Simulation summary

N12 predicts that C6H5N3OSe (P21) (at 6 GPa) (remark: doubtful) has a hole effective mass mh* harmonically averaged over directions of 5.404 m₀.

DFT-PBEsol gives Al5Sb3As2 (C2) a hole effective mass mh* harmonically averaged over directions of 0.232 m₀, a G_VRH of 32.33 GPa, an E_VRH of 82.28 GPa, an isotropic Poisson ratio (VRH) of 0.272 and an empirical-model Hv of 4.882 GPa.

SOGGA gives MgTa2S4 (Pnnm) a hole effective mass mh* harmonically averaged over directions of 0.565 m₀.

DFT-r2SCAN predicts that SiGeS4 (I-4) (-2% biaxial strain in the (100) plane) has a hole effective mass mh* harmonically averaged over directions of 1.112 m₀, a total energy per atom referenced to zero strain of 4.710 meV atom⁻¹ and an average of the two in-plane principal stresses (tension taken as positive) of -1.582 GPa.